First-principles data

Co2Ni3 (I4/mmm)
functional: EAM (force field)
incompressibility: 180 GPa